First-principles data

r²SCAN predicts that orthorhombic Cu₂HgSnTe₄ (space group #42) has a volume per atom of 30.3 Å³ per atom.